DFT results

Within DFT (PBEsol), Ga4CuNi2 (space group I4/mmm, #139) is found to have a softest optical mode frequency at q = 0 (negative if unstable) of 41.60 cm^-1, a phonon contribution to the basal-plane electrical resistivity at 300 K of 13.17 μΩ cm, a c-axis resistivity due to electron-phonon scattering at 300 K of 14.91 μΩ cm, an electron-phonon coupling constant λ of 0.494 and an electronic MFP λe (T = 300 K) of 7.079 nm.
Ta8AlGaGe2 (space group P422) (+2.4% biaxial strain in the (001) plane, other dimensions held) was studied in DFT (PBEsol), where its softest optical mode frequency at q = 0 (negative if unstable) equals 84.09 cm^-1.
In5N4P (space group R3m, #160) (-2.25% uniaxial strain along [0001]) was studied in DFT (PBEsol), where its softest optical mode frequency at q = 0 (negative if unstable) equals 34.92 cm^-1.
Within optB88-vdW, Cl (chlorine) (space group P21/c, #14) is found to have a softest optical mode frequency at q = 0 (negative if unstable) of 57.99 cm^-1.